Simulation summary

compound  symmetry  system  method  result
NaCdAsO₄  I-4, No. 82  on the lattice of NaZnAsO4  GGA-PBEsol  reciprocal of the direction-averaged inverse hole effective mass 2.335 m_0; C11 58.84 GPa; C12 47.05 GPa; C13 36.60 GPa; C33 18.84 GPa
Pb₂CdS₂Se  Imm2, No. 44  -  GLLB-SC  reciprocal of the direction-averaged inverse hole effective mass 0.289 m_0